Calculations on the 189Os Mössbauer spectrum of TmOs2Si2 (I4/mmm) with r²SCAN yield an Os isomer shift relative to a ¹⁸⁹Ir source of 0.18 mm/s.
With r²SCAN, we obtain for osmium-189 Mössbauer spectra of OsCa2Na3O6 (C2/m, monoclinic) an Os isomer shift relative to a ¹⁸⁹Ir source of 0.07 mm/s.